First-principles data

Q: What does DFT (r2SCAN) give for TiVB2 in C2/m (4 + 4 superlattice)?
A: The energy of formation is -0.87 eV/atom.